With transition-state theory on RPBE with PBEsol's prefactor, we obtain for a single Mo adatom on the Ru_0.75Sb_0.25 top layer of Ru(0001) (remark: not checked against measurements; the added element's arrangement is assumed) a rate constant k_hop(25 °C) per path, easiest direction of 2e-06 s⁻¹, a rate constant k_hop(100 °C) per path, easiest direction of 0.0090 s⁻¹, a rate constant k_hop(250 °C) per path, easiest direction of 130 s⁻¹ and a rate constant k_hop(400 °C) per path, easiest direction of 27000 s⁻¹. Calculations on a lone Ta ad-atom on Cu(100) with transition-state theory on PBEsol with r2SCAN+rVV10's prefactor (remark: the same calculation in r2SCAN+rVV10 missed its lab check on barriers; functionals disagree on its spin) yield a rate constant k_hop(25 °C) per path, easiest direction of 0.064 s⁻¹, a rate constant k_hop(100 °C) per path, easiest direction of 34 s⁻¹, a rate constant k_hop(250 °C) per path, easiest direction of 44000 s⁻¹ and a rate constant k_hop(400 °C) per path, easiest direction of 2.3e+06 s⁻¹. Calculations on a single Ru adatom on the Mo_0.75Co_0.25 top layer of Mo(110) with transition-state theory on r2SCAN+rVV10 with PBEsol's prefactor (remark: not checked against measurements; the added element's arrangement is assumed) yield a rate constant k_hop(25 °C) per path, easiest direction of 5.7 s⁻¹, a rate constant k_hop(100 °C) per path, easiest direction of 1200 s⁻¹, a rate constant k_hop(250 °C) per path, easiest direction of 560000 s⁻¹ and a rate constant k_hop(400 °C) per path, easiest direction of 1.7e+07 s⁻¹. With transition-state theory on RPBE, we obtain for a lone Au ad-atom on Co(0001) (remark: the same calculation in r2SCAN+rVV10 missed its lab check on barriers; only a scale, as the barrier is under 3 kT) a rate constant k_hop(25 °C) per path, easiest direction of 5.5e+10 s⁻¹, a rate constant k_hop(100 °C) per path, easiest direction of 9.8e+10 s⁻¹, a rate constant k_hop(250 °C) per path, easiest direction of 1.9e+11 s⁻¹ and a rate constant k_hop(400 °C) per path, easiest direction of 2.7e+11 s⁻¹. Calculations on a single Mo atom adsorbed on a pseudomorphic Ta bilayer on W(110) with transition-state theory on r2SCAN+rVV10 (remark: not checked against measurements; the added element's arrangement is assumed) yield a rate constant k_hop(25 °C) per path, easiest direction of 40000 s⁻¹, a rate constant k_hop(100 °C) per path, easiest direction of 1.5e+06 s⁻¹, a rate constant k_hop(250 °C) per path, easiest direction of 9.1e+07 s⁻¹ and a rate constant k_hop(400 °C) per path, easiest direction of 8.9e+08 s⁻¹. With transition-state theory on PBEsol with r2SCAN+rVV10's prefactor, we obtain for a single Mo adatom on the Ta_0.75Si_0.25 top layer of Ta(110) (remark: not checked against measurements; the added element's arrangement is assumed) a rate constant k_hop(25 °C) per path, easiest direction of 1.3e-18 s⁻¹, a rate constant k_hop(100 °C) per path, easiest direction of 1.8e-12 s⁻¹, a rate constant k_hop(250 °C) per path, easiest direction of 2e-05 s⁻¹ and a rate constant k_hop(400 °C) per path, easiest direction of 0.16 s⁻¹. Calculations on an individual Mo adatom on Ir(111) at +1.5% (tensile) in-plane biaxial strain with transition-state theory on r2SCAN+rVV10 (remark: not checked against measurements) yield a rate constant k_hop(25 °C) per path, easiest direction of 230 s⁻¹, a rate constant k_hop(100 °C) per path, easiest direction of 25000 s⁻¹, a rate constant k_hop(250 °C) per path, easiest direction of 5.5e+06 s⁻¹ and a rate constant k_hop(400 °C) per path, easiest direction of 1.1e+08 s⁻¹. With transition-state theory on RPBE with PBEsol's prefactor, we obtain for an individual Mo adatom on Rh(111) at +3% (tensile) in-plane biaxial strain (remark: not checked against measurements) a rate constant k_hop(25 °C) per path, easiest direction of 85000 s⁻¹, a rate constant k_hop(100 °C) per path, easiest direction of 2.9e+06 s⁻¹, a rate constant k_hop(250 °C) per path, easiest direction of 1.6e+08 s⁻¹ and a rate constant k_hop(400 °C) per path, easiest direction of 1.5e+09 s⁻¹. Calculations on a single Co adatom on monolayer h-BN with transition-state theory on r2SCAN+rVV10 (remark: this method missed its lab check on barriers) yield a rate constant k_hop(25 °C) per path, easiest direction of 2.1e+10 s⁻¹ and a rate constant k_hop(100 °C) per path, easiest direction of 6e+10 s⁻¹.